Calculated properties

Task: estimate the r2SCAN-D4//ωB97X-D3(BJ) result for the gas-phase dissociative ionization e⁻ + BuPO3H2 → CH3CHCH2CH2P(O)(OH)2 + H⁺ + 2 e⁻ (parent molecule: butylphosphonic acid) (remark: not checked against measurements).
Answer: thermodynamic threshold energy at 0 K 17.53 eV

Q: What does ωB97M-V//ωB97X-D3(BJ) give for the gas-phase dissociative electron attachment e⁻ + TaMeCl2 → TaCl2⁻ + CH3 (remark: not checked against measurements; a ground state's spin is unsure)?
A: The thermodynamic threshold energy at 0 K is 1.41 eV.

Q: What does ωB97M-V//ωB97X-D3(BJ) give for the gas-phase dissociative ionization e⁻ + ZrCp2Cl2 → ZrCp2Cl⁺ + Cl + 2 e⁻ (remark: not checked against measurements)?
A: The thermodynamic threshold energy at 0 K is 10.47 eV.

Task: estimate the B2GP-PLYP-D3(BJ)//ωB97X-D3(BJ) result for the gas-phase dissociative electron attachment e⁻ + Ta(NMe2)5 → Ta(NMe2)4⁻ + NMe2 (remark: not checked against measurements).
Answer: thermodynamic threshold energy at 0 K 3.36 eV

Task: estimate the B2GP-PLYP-D3(BJ)//ωB97X-D3(BJ) result for the reaction AlCl3(AsH3)(g) + e⁻ → AlCl3⁻(g) + AsH3⁺(g) + e⁻ (remark: not checked against measurements).
Answer: thermodynamic threshold energy at 0 K 9.03 eV

Task: estimate the r2SCAN-D4//ωB97X-D3(BJ) result for the electron-induced cleavage of a free HfCl3(NCO) molecule into neutral HfCl3, the NCO⁺ fragment ion and 2 outgoing electrons (remark: not checked against measurements).
Answer: thermodynamic threshold energy at 0 K 17.10 eV

Task: estimate the B2GP-PLYP-D3(BJ)//ωB97X-D3(BJ) result for the gas-phase dissociative electron attachment e⁻ + B(SiCl3)Cl2 → BCl2⁻ + SiCl3 (remark: not checked against measurements).
Answer: thermodynamic threshold energy at 0 K 2.48 eV

Task: estimate the r2SCAN-D4//ωB97X-D3(BJ) result for gas-phase negative ion formation via e⁻ + SF3Cl → SF3⁻ + Cl (remark: not checked against measurements).
Answer: thermodynamic threshold energy at 0 K -0.32 eV

Task: estimate the PBE0-D3(BJ)//ωB97X-D3(BJ) result for the gas-phase dissociative ionization e⁻ + Ta(NtBu)(OH)2 → Ta(OH)2 + NtBu⁺ (rearranged) + 2 e⁻ (remark: not checked against measurements; a ground state's spin is unsure).
Answer: thermodynamic threshold energy at 0 K 11.66 eV

Q: What does B2GP-PLYP-D3(BJ)//ωB97X-D3(BJ) give for the gas-phase dissociative electron attachment e⁻ + PH2(NEt2) → PH2 + NEt2⁻ (remark: not checked against measurements)?
A: The thermodynamic threshold energy at 0 K is 2.04 eV.

Q: What does CCSD(T)//ωB97X-D3(BJ) give for the gas-phase dissociative ionization e⁻ + SiF2(NEt2) → SiF(NEt2) + F⁺ + 2 e⁻ (remark: not checked against measurements)?
A: The thermodynamic threshold energy at 0 K is 21.80 eV.

Task: estimate the r2SCAN-D4//ωB97X-D3(BJ) result for the gas-phase dissociative electron attachment e⁻ + AsHEt → AsEt⁻ + H (remark: not checked against measurements).
Answer: thermodynamic threshold energy at 0 K 2.11 eV